Computed values

crystal & system & theory & remark & mean reaction energy per molecule [eV] & reaction energy for reinstating the most weakly bound molecule in the layer [eV] \\
\hline
a-SiO2 with an OH site density of 4.1 sites/nm² & full inhibitor layer of phenol (bound by phenol + OH* → C6H5O* + H2O), A = 1.45 nm², θ = 4.1 molecules nm⁻² & ωB97M-V//r²SCAN+rVV10 & r2SCAN+rVV10 missed its lab check on layers' densities and losses; one patch of a glass that a learned potential made; the slab has a lower form; this layer may not form & -0.21 & 0.05 \\